Computed values

We ran r2SCAN on YGa2BN4 (space group P3m1) (on the lattice of ScGa2BN4) and found that its theoretical minimum direct band gap is 2.457 eV.
We ran PBE on ZnHgCdTe₃ (space group P3m1, no. 156) (remark: doubtful) and found that its stiffness matrix element C44 is 12.69 GPa, its ν_VRH is 0.329, its isotropic aggregate V_P is 2.982 km/s, its transverse sound velocity v_t of the polycrystalline aggregate is 1.504 km/s and its θ_D from elastic constants is 154.8 K.